Simulation summary

According to DFT (PBE), BaAlGe (P-6m2) (+1.5% biaxial strain in the (0001) plane) has a strain normal to the (0001) plane of -0.859 %.
According to PW91, Re3Co5 (Pmm2) has a net magnetic moment of 0.62 μB/atom.
According to DFT (PBEsol), Ba2CaAs2 (Cmc21) (+2.4% biaxial strain in the (001) plane) has a volume of 35.3 Å³/atom.
According to DFT (PBE), Y<sub>2</sub>InGaO<sub>6</sub> (P-6m2) has a mean electron effective mass of 0.38 m_e.
According to DFT (r2SCAN), Cr<sub>3</sub>Nb<sub>2</sub>WN<sub>6</sub> (Cmmm) has a density of states within about 0.4 eV of the Fermi level of 0.458 states/eV per atom, a spin polarisation near the Fermi level of 4.25 % and a largest spin moment on one atom of 2.873 μB.
At the DFT (PBEsol) level, AlGaNAs (P1) shows a volume of 16.3 Å³/atom.
According to PET-OMat-S (machine-learned potential), a sheet of AlBAs2 has a lowest optical phonon at the zone centre (negative if imaginary) of -75.54 cm⁻¹.
At the DFT (PBE) level, Zn3STe2 (Cm) (-3% biaxial strain in the (010) plane) shows a longest distance from Te to its first shell of neighbours of 2.708 Å and a strain normal to the (010) plane of 2.312 %.
At the EAM (force field) level, PdNi<sub>3</sub> (P4/mmm) shows a shear modulus (Hill average) of 60.15 GPa, a Young's modulus (Hill average) of 159.8 GPa, an elastic constant C11 of 259.3 GPa, an elastic constant C12 of 81.28 GPa, an elastic constant C13 of 133.0 GPa and an elastic constant C33 of 185.0 GPa.
According to LAK, HfWN<sub>2</sub> (P-6) has a volume of 11.8 Å³/atom.
According to DFT (LDA), SnGe<sub>2</sub>SiO<sub>8</sub> (C2/m) (+1.5% biaxial strain in the (001) plane) has a mean electron effective mass of 0.27 m_e.
According to rigid-ion Morse (force field), GeSi2O6 (C222) (-0.75% uniaxial strain along [001]) has an energy relative to the unstrained cell of 0.228 meV/atom and a uniaxial stress, positive in tension of -0.638 GPa.
At the SevenNet-l3i5 (machine-learned potential) level, InBNSb (R3m) (+1.5% uniaxial strain along [11-20]) shows an energy relative to the unstrained cell of 0.589 meV/atom and a uniaxial stress, positive in tension of 0.689 GPa.
According to DFT (PBEsol), LaRh<sub>3</sub>Ga<sub>2</sub> (P6/mmm) (+2% biaxial strain in the (0001) plane) has a strain normal to the (0001) plane of -1.891 %.
Experiment gives CoSi2 (Fm-3m) a Young's modulus of 160 GPa, a C11 of 225 GPa (single crystal, 298 K, ultrasonic) and a C12 of 138 GPa (single crystal, 298 K, ultrasonic). According to DFT (PBE), fluorite-type CoSi<sub>2</sub> has a density of states at the Fermi level of 0.352 states/eV per atom, a mean Fermi velocity of 7.330 10⁵ m/s, a shear modulus (Hill average) of 64.42 GPa, a Young's modulus (Hill average) of 172.5 GPa, an elastic constant C11 of 235.7 GPa and an elastic constant C12 of 150.2 GPa.
At the DFT (PBEsol) level, Cu3AgN (Pm-3m) (remark: doubtful) shows a density of states within about 0.4 eV of the Fermi level of 0.316 states/eV per atom.